## H-covered Ru(0001) (θ = 1 ML, fcc sites), surface Ru atom (bonded to H and 9 Ru, and to N of the adsorbate; level with the adsorbate-free surface's top heavy atom) beside reacted Co(CO)3(NO) (turned into C3HCoNO4 (with H from the slab, on H and Ru)), coverage 0.99 per nm²
PBEsol ΔSCF on r2SCAN+rVV10 geometries results
remark: its lab check passed, but had no case like this; other products may be lower
Ru 3d5/2 binding energy (referenced to the Fermi level, calibrated to one measured line): 280.00 eV
Ru 3d5/2 core-level shift with respect to the substrate line: 0.00 eV

## clean RuAl(110) slab, surface Ru atom (bonded to 6 Al and 4 Ru, and to Cl of the adsorbate; 0.1 Å above the adsorbate-free surface's top heavy atom) beside intact adsorbed PCl3, coverage 1.00 per nm²
r2SCAN ΔSCF on r2SCAN+rVV10 geometries results
remark: its lab check passed, but had no case like this; its calibration, in a metal, may not carry over; at best metastable, as a reacted form is lower
Ru 3d5/2 binding energy (referenced to the Fermi level, calibrated to one measured line): 278.77 eV